First-principles data

With r²SCAN+rVV10, we obtain for adsorbed WF6 on Ge(111):Cl with every surface Ge site bearing one Cl (coverage 0.80 per nm², intact) a shortest nonbonded distance from adsorbate W to surface Cl of 4.29 Å and a largest change in W-F bond length on adsorption of 0.001 Å.